Computed values

Q: What does r2SCAN give for PaCaNa2S4 (P2/m)?
A: The electron DOS effective mass is 4.0 m0, the conduction-band effective DOS at room temperature is 2e+20 per cm³, the energy separation to the next conduction band of the same spin is 0.15 eV, the density of states effective mass of holes is 25 m0, the effective density of states for holes at room temperature is 3.1e+21 per cm³ and the VB1–VB2 splitting in the spin channel of the VBM is 2.05 eV.

Q: What does r2SCAN give for InK3C12O12F18 (P-3)?
A: The electron DOS effective mass is 18 m0, the conduction-band effective DOS at room temperature is 1.9e+21 per cm³, the gap to the next-higher conduction band is 0.00 eV, the mh* is 38 m0, the density of states effective mass of holes is 22 m0 and the effective density of states for holes at room temperature is 2.7e+21 per cm³.

Q: What does r2SCAN+U give for CeTlFr2F6 (Fm-3m)?
A: The electron DOS effective mass is 5.8 m0, the conduction-band effective DOS at room temperature is 3.5e+20 per cm³, the energy separation to the next conduction band of the same spin is 0.00 eV, the energy separation to the opposite-spin conduction band minimum is 0.03 eV, the density of states effective mass of holes is 28 m0 and the effective density of states for holes at room temperature is 3.7e+21 per cm³.

Q: What does r2SCAN+U give for UNbO5 (P2221)?
A: The electron DOS effective mass is 3.2 m0, the conduction-band effective DOS at room temperature is 1.5e+20 per cm³, the energy separation to the next conduction band of the same spin is 0.00 eV, the mh* is 43 m0, the density of states effective mass of holes is 18 m0 and the effective density of states for holes at room temperature is 2e+21 per cm³.

Task: estimate the r2SCAN result for MgBa2SeO6 (Fm-3m).
Answer: electron DOS effective mass 0.34 m0, conduction-band effective DOS at room temperature 5e+18 per cm³, gap to the next-higher conduction band 4.25 eV, mh* 2.2 m0, density of states effective mass of holes 7.4 m0 and effective density of states for holes at room temperature 5e+20 per cm³

Task: estimate the r2SCAN result for W2O11P2 (Pnnm).
Answer: electron DOS effective mass 7.8 m0, conduction-band effective DOS at room temperature 5.4e+20 per cm³, gap to the next-higher conduction band 0.00 eV, mh* 4.8 m0, density of states effective mass of holes 9.3 m0 and effective density of states for holes at room temperature 7.1e+20 per cm³

Q: What does r2SCAN+U give for NiNa4SeO6 (C2)?
A: The electron DOS effective mass is 0.51 m0, the conduction-band effective DOS at room temperature is 9.2e+18 per cm³, the energy separation to the next conduction band of the same spin is 1.06 eV, the mh* is 17 m0, the density of states effective mass of holes is 18 m0 and the effective density of states for holes at room temperature is 1.9e+21 per cm³.

Task: estimate the r2SCAN+rVV10 result for CeTlLiBr6 (P-31c).
Answer: electron DOS effective mass 37 m0, conduction-band effective DOS at room temperature 5.8e+21 per cm³, gap to the next-higher conduction band 0.00 eV, mh* 0.93 m0, density of states effective mass of holes 0.90 m0 and effective density of states for holes at room temperature 2.1e+19 per cm³

Q: What does r2SCAN+rVV10 give for C12H13FO4 (P2_1)?
A: The electron DOS effective mass is 8.0 m0, the conduction-band effective DOS at room temperature is 5.7e+20 per cm³, the gap to the next-higher conduction band is 0.00 eV, the mh* is 9.4 m0, the density of states effective mass of holes is 11 m0 and the effective density of states for holes at room temperature is 9.6e+20 per cm³.

Q: What does r2SCAN give for CuLaO3 (P4/mbm)?
A: The electron DOS effective mass is 2.2 m0, the conduction-band effective DOS at room temperature is 8.2e+19 per cm³, the energy separation to the next conduction band of the same spin is 0.00 eV, the mh* is 0.57 m0, the density of states effective mass of holes is 3.3 m0 and the effective density of states for holes at room temperature is 1.5e+20 per cm³.

Q: What does r2SCAN give for PaGeO4Br (C2/m)?
A: The electron DOS effective mass is 30 m0, the conduction-band effective DOS at room temperature is 4.1e+21 per cm³, the gap to the next-higher conduction band is 0.00 eV, the mh* is 1.1 m0, the density of states effective mass of holes is 8.7 m0 and the effective density of states for holes at room temperature is 6.4e+20 per cm³.

Q: What does r2SCAN give for V4SrBaN8 (P-31m)?
A: The electron DOS effective mass is 14 m0, the conduction-band effective DOS at room temperature is 1.3e+21 per cm³, the gap to the next-higher conduction band is 0.16 eV, the mh* is 2.1 m0, the density of states effective mass of holes is 5.7 m0 and the effective density of states for holes at room temperature is 3.4e+20 per cm³.

Task: estimate the r2SCAN+U+rVV10 result for CrMn3O8 (R-3m).
Answer: electron DOS effective mass 2.3 m0, conduction-band effective DOS at room temperature 8.6e+19 per cm³, energy separation to the next conduction band of the same spin 1.79 eV, energy separation to the opposite-spin conduction band minimum 1.51 eV, mh* 2.5 m0 and density of states effective mass of holes 5.9 m0

Q: What does r2SCAN give for Ag6RuF12 (R-3)?
A: The electron DOS effective mass is 20 m0, the conduction-band effective DOS at room temperature is 2.2e+21 per cm³, the energy separation to the next conduction band of the same spin is 0.17 eV, the mh* is 23 m0, the density of states effective mass of holes is 23 m0 and the effective density of states for holes at room temperature is 2.7e+21 per cm³.

Q: What does r2SCAN give for La2CdRhO6 (P21/c)?
A: The electron DOS effective mass is 7.7 m0, the conduction-band effective DOS at room temperature is 5.3e+20 per cm³, the energy separation to the next conduction band of the same spin is 0.00 eV, the energy separation to the opposite-spin conduction band minimum is 1.67 eV, the mh* is 3.2 m0 and the density of states effective mass of holes is 1.9 m0.

Task: estimate the r2SCAN result for Ag5PSe4Cl2 (Amm2).
Answer: electron DOS effective mass 0.21 m0, conduction-band effective DOS at room temperature 2.5e+18 per cm³, gap to the next-higher conduction band 1.27 eV, mh* 1.1 m0, density of states effective mass of holes 2.6 m0 and effective density of states for holes at room temperature 1.1e+20 per cm³

Q: What does r2SCAN+U give for Cs2NiAtO6 (C2/m)?
A: The electron DOS effective mass is 12 m0, the conduction-band effective DOS at room temperature is 1.1e+21 per cm³, the energy separation to the next conduction band of the same spin is 0.20 eV, the mh* is 23 m0, the density of states effective mass of holes is 19 m0 and the effective density of states for holes at room temperature is 2.1e+21 per cm³.

Task: estimate the r2SCAN result for Tm2HoRb3O6 (C2/m).
Answer: electron DOS effective mass 1.3 m0, conduction-band effective DOS at room temperature 3.7e+19 per cm³, gap to the next-higher conduction band 0.95 eV, mh* 2.1 m0, density of states effective mass of holes 6.8 m0 and effective density of states for holes at room temperature 4.4e+20 per cm³

Q: What does r2SCAN give for Ta2Zn2CuO8 (C2/c)?
A: The electron DOS effective mass is 1.8 m0, the conduction-band effective DOS at room temperature is 6.2e+19 per cm³, the energy separation to the next conduction band of the same spin is 0.13 eV, the energy separation to the opposite-spin conduction band minimum is 2.60 eV, the mh* is 12 m0 and the density of states effective mass of holes is 6.0 m0.

Q: What does r2SCAN+U give for Ba3Nb2VO9 (P-3m1)?
A: The electron DOS effective mass is 2.1 m0, the conduction-band effective DOS at room temperature is 7.6e+19 per cm³, the energy separation to the next conduction band of the same spin is 0.12 eV, the mh* is 2.2 m0, the density of states effective mass of holes is 5.2 m0 and the effective density of states for holes at room temperature is 3e+20 per cm³.

Task: estimate the r2SCAN result for Gd3LiSiS7 (P6_3).
Answer: electron DOS effective mass 1.3 m0, conduction-band effective DOS at room temperature 3.6e+19 per cm³, energy separation to the next conduction band of the same spin 0.10 eV, energy separation to the opposite-spin conduction band minimum 0.06 eV, mh* 1.7 m0 and density of states effective mass of holes 1.9 m0

Q: What does r2SCAN+rVV10 give for K2AsS3 (C2/m)?
A: The electron DOS effective mass is 1.3 m0, the conduction-band effective DOS at room temperature is 3.5e+19 per cm³, the gap to the next-higher conduction band is 1.09 eV, the mh* is 3.3 m0, the density of states effective mass of holes is 5.1 m0 and the effective density of states for holes at room temperature is 2.9e+20 per cm³.

Q: What does r2SCAN give for CdMgS2 (P-4m2)?
A: The electron DOS effective mass is 0.24 m0, the conduction-band effective DOS at room temperature is 3e+18 per cm³, the gap to the next-higher conduction band is 1.44 eV, the mh* is 1.3 m0, the density of states effective mass of holes is 2.9 m0 and the effective density of states for holes at room temperature is 1.2e+20 per cm³.

Task: estimate the r2SCAN+U result for V7O13 (P1).
Answer: electron DOS effective mass 5.3 m0, conduction-band effective DOS at room temperature 3.1e+20 per cm³, energy separation to the next conduction band of the same spin 0.02 eV, energy separation to the opposite-spin conduction band minimum 0.89 eV, mh* 4.9 m0 and density of states effective mass of holes 3.2 m0

Task: estimate the r2SCAN+U result for SmCoSe2O6Cl (P-1).
Answer: electron DOS effective mass 13 m0, conduction-band effective DOS at room temperature 1.2e+21 per cm³, energy separation to the next conduction band of the same spin 0.05 eV, energy separation to the opposite-spin conduction band minimum 0.16 eV, mh* 44 m0 and density of states effective mass of holes 11 m0

Task: estimate the r2SCAN result for Sr3H5Br (Cmcm).
Answer: electron DOS effective mass 1.2 m0, conduction-band effective DOS at room temperature 3.4e+19 per cm³, gap to the next-higher conduction band 0.46 eV, mh* 0.88 m0, density of states effective mass of holes 1.3 m0 and effective density of states for holes at room temperature 3.7e+19 per cm³

Task: estimate the r2SCAN result for BeRbPO4 (Pna2_1).
Answer: electron DOS effective mass 0.52 m0, conduction-band effective DOS at room temperature 9.5e+18 per cm³, gap to the next-higher conduction band 1.35 eV, mh* 4.0 m0, density of states effective mass of holes 5.2 m0 and effective density of states for holes at room temperature 3e+20 per cm³

Task: estimate the r2SCAN+rVV10 result for Cs2SeS2 (Cmc2_1).
Answer: electron DOS effective mass 0.92 m0, conduction-band effective DOS at room temperature 2.2e+19 per cm³, gap to the next-higher conduction band 0.96 eV, mh* 4.8 m0, density of states effective mass of holes 5.8 m0 and effective density of states for holes at room temperature 3.5e+20 per cm³

Task: estimate the r2SCAN+rVV10 result for C14H10BrMnN2O3S (P-1).
Answer: electron DOS effective mass 6.5 m0, conduction-band effective DOS at room temperature 4.2e+20 per cm³, gap to the next-higher conduction band 0.06 eV, mh* 22 m0, density of states effective mass of holes 14 m0 and effective density of states for holes at room temperature 1.3e+21 per cm³

Q: What does r2SCAN+rVV10 give for Ga2RaPo4 (I422)?
A: The electron DOS effective mass is 0.21 m0, the conduction-band effective DOS at room temperature is 2.4e+18 per cm³, the gap to the next-higher conduction band is 2.14 eV, the mh* is 0.30 m0, the density of states effective mass of holes is 0.44 m0 and the effective density of states for holes at room temperature is 7.4e+18 per cm³.

Task: estimate the r2SCAN+rVV10 result for ThCaK2Se4 (P2/m).
Answer: electron DOS effective mass 1.0 m0, conduction-band effective DOS at room temperature 2.6e+19 per cm³, gap to the next-higher conduction band 0.83 eV, mh* 1.5 m0, density of states effective mass of holes 2.5 m0 and effective density of states for holes at room temperature 1e+20 per cm³

Task: estimate the r2SCAN+U result for InCrSbO6 (P42nm).
Answer: electron DOS effective mass 6.3 m0, conduction-band effective DOS at room temperature 4e+20 per cm³, energy separation to the next conduction band of the same spin 0.00 eV, energy separation to the opposite-spin conduction band minimum 1.88 eV, mh* 3.2 m0 and density of states effective mass of holes 2.8 m0